Computed values

At the DFT (r2SCAN) level, orthorhombic ZnCa2O3 (#36) shows a bulk modulus of 101 GPa. At the r2SCAN+rVV10 level, orthorhombic Be2MgSe3 (#36) shows a volume of 20 Å³/atom. At the DFT (r2SCAN) level, Cs3Ta(O2)4 (I-42m) shows a calculated least direct gap of 4.04 eV. According to Boltzmann equation in r2SCAN+U, with Mg's mass set to 137, rhombohedral Ni4MgO8 (#166) (temperature: 300, mass of: Mg, mass: 137.0) (remark: without scattering by spins) has a lattice thermal conductivity along b at 300 K by the Boltzmann equation in r2SCAN+U, with one element's mass changed of 24.93 W/(m K) and a lattice thermal conductivity along c at 300 K by the Boltzmann equation in r2SCAN+U, with one element's mass changed of 8.16 W/(m K). At the r2SCAN+rVV10 level, rhombohedral BeCsBr3(01-12) surface (#160) (remark: may be polar) shows a surface energy of 0.3 J/m2. According to r2SCAN+U, monoclinic TiCrLaCaO6 (#4) has a formation energy of -3.3 eV/atom. At the DFT (r2SCAN) level, monoclinic ordered In0.5GaAl0.5O3(0 1 0) surface (#15) shows a surface energy of 1.3 J/m2. At the Boltzmann equation in r2SCAN+rVV10 level, trigonal Al2Mg2Se5 (#164) shows a share of the lattice thermal conductivity that is tunnelling between modes at 300 K by the Boltzmann equation in r2SCAN of 1.98 %, a ratio of the lattice thermal conductivity in r2SCAN with dispersion forces at 300 K in the best direction to that in the worst of 7.79, a lattice thermal conductivity in its worst direction at 300 K by the Boltzmann equation in r2SCAN of 1.07 W/(m K), a mean width of the phonons, as a share of their frequency, in r2SCAN with dispersion forces at 300 K of 1.9 % and a mean lattice thermal conductivity at 300 K by the Boltzmann equation in r2SCAN of 5.92 W/(m K). According to DFT (r2SCAN), tetragonal Al4Ca (#139) has a width of the hyperbolic range of photon energy of 0.14 eV, a chroma C* of 7, a lightness L* of 82, a redness a* of 2, a yellowness b* of -7 and a least plasma energy over polarisations of 3.00 eV. According to r2SCAN+rVV10, the (010) surface of Nb2SiTe4 (P-1) has a surface energy of 0.2 J/m2. At the DFT (r2SCAN) level, orthorhombic Pd2GdSi (#62) shows a density of 9.28 g/cm³, an energy above competing phases of -9 meV/atom, a cohesive energy of 5.18 eV/atom and a states at Fermi level of 0.40 per eV per atom. At the r2SCAN0 level, cubic CaSiO3 perovskite (Pm-3m) (remark: without LO-TO splitting) shows a highest zone-center phonon of 767 cm-1. At the G₀W₀@r2SCAN level, orthorhombic GeS2 (Fdd2) shows an electrons' onset of fast impact ionisation by G0W0 of 7.32 eV, a calculated band gap by G0W0, as the ionisation rates use it of 4.15 eV, a holes' onset of fast impact ionisation by G0W0 of 5.7 eV and a lifetime of electrons 15 eV above the conduction bottom by G0W0 of 0.74 fs. Experimentally, GeS2 (phase not stated) has a band gap of 3.4 eV. At the DFT (r2SCAN) level, orthorhombic Ag11Sr3 (#71) shows a formation energy of -0.2 eV/atom. At the DFT (r2SCAN) level, monoclinic RuK4O5(2 0 -1) surface (#5) (remark: perhaps lowered by a distortion) shows a surface energy of 0.4 J/m2. According to DFT (r2SCAN), rhombohedral Y2PS (#166) has a resistivity at 300 K of a square wire 8 nm wide in r2SCAN, with any correction for spin-orbit coupling of 34.6 μΩ cm, a Drude lifetime of the electrons at 300 K in r2SCAN, with any correction for spin-orbit coupling of 12.2 fs, a phonon-limited resistivity at 77 K by Ziman's formula in r2SCAN, with any correction for spin-orbit coupling of 1.86 μΩ cm, a plasma energy in r2SCAN, with any correction for spin-orbit coupling of 5.18 eV, a rise of the phonon-limited resistivity with temperature at 300 K in r2SCAN, with any correction for spin-orbit coupling of 0.379 % per K and a ratio of the highest to the lowest resistivity by direction in r2SCAN, with any correction for spin-orbit coupling of 1.12. According to r2SCAN+rVV10, orthorhombic SrSbO2Cl (#63) has a density of 4.99 g/cm³, an energy above competing phases of -63 meV/atom and a cohesive energy of 4.74 eV/atom. According to hybrid DFT (HSE06), monoclinic HfLi2O3 (#15) has a calculated least direct gap of 6.10 eV. At the hybrid DFT (HSE06) level, thortveitite-type In2Si2O7 shows a calculated least direct gap of 4.85 eV. At the DFT (r2SCAN) level, melilite-type Be2La2GeO7 shows a lattice thermal conductivity along a at 300 K by the Boltzmann equation in r2SCAN of 6.72 W/(m K), a lattice thermal conductivity along b at 300 K by the Boltzmann equation in r2SCAN of 6.72 W/(m K), a lattice thermal conductivity along c at 300 K by the Boltzmann equation in r2SCAN of 7.06 W/(m K), a free path beyond which half of the heat is carried at 300 K by the Boltzmann equation in r2SCAN of 84.8 nm, a mean lattice thermal conductivity with one isotope of each element at 300 K by the Boltzmann equation in r2SCAN of 6.85 W/(m K) and a share of the heat-carrying phonons' scattering that is by four-phonon collisions at 300 K by the Boltzmann equation in r2SCAN of 4.4 %. At the DFT (r2SCAN) level, hexagonal Bi2CuZr6(10-10) surface (#189) shows a work function of 3.8 eV. At the DFT-PBEsol level, brownmillerite-type In2Sr2O5 shows a shear modulus of 43 GPa and a Young's modulus of 113 GPa. At the DFT (r2SCAN) level, orthorhombic FeW2B2 (#71) shows a formation energy of -0.4 eV/atom. According to r2SCAN+rVV10, orthorhombic InCa2N (#63) has a shear modulus of 36 GPa and a Young's modulus of 86 GPa. According to r2SCAN+rVV10, orthorhombic Zn2MgSe3 (#36) has a density of 4.59 g/cm³, an energy above competing phases of 19 meV/atom and a cohesive energy of 3.24 eV/atom. According to DFT (r2SCAN), rhombohedral Al2Ti5CN2(01-15) surface (#160) has a surface energy of 2.1 J/m2. According to DFT (r2SCAN), monoclinic SnZnSbP (#9) has a formation energy of -0.2 eV/atom. According to DFT-PBEsol, tetragonal Sc3GeN (#127) has a magnetic moment of 0.0 μB/atom. According to DFT (r2SCAN), GaNb3O9 (Pmc21) has an electronic permittivity of 5.11, a lowest optical vibration at Γ of 38 cm⁻¹, a highest vibration at Γ, with the longitudinal shift of 993 cm⁻¹ and a mean frequency of the polar vibrations of 164 cm⁻¹. According to DFT (r2SCAN), rhombohedral Ti5Si2C3 (#166) has a phonon-limited resistivity at 300 K along the best direction of 14.18 μΩ cm. At the hybrid DFT (HSE06) level, cubic HfSr6O8 (#225) shows a lattice thermal conductivity along a at 300 K by the Boltzmann equation in HSE06 of 4.51 W/(m K), a lattice thermal conductivity along b at 300 K by the Boltzmann equation in HSE06 of 4.51 W/(m K), a lattice thermal conductivity along c at 300 K by the Boltzmann equation in HSE06 of 4.51 W/(m K), a free path beyond which half of the heat is carried at 300 K by the Boltzmann equation in HSE06 of 35.6 nm, a mean lattice thermal conductivity with one isotope of each element at 300 K by the Boltzmann equation in HSE06 of 4.53 W/(m K) and a share of the heat-carrying phonons' scattering that is by four-phonon collisions at 300 K by the Boltzmann equation in HSE06 of 5.8 %. According to a thermal average over PBEsol's bands (fitted to HSE06's, with spin-orbit coupling), chalcopyrite MgSnAs2 (I-42d) has an electrons' conductivity mass on HSE06's bands of 0.102 mₑ.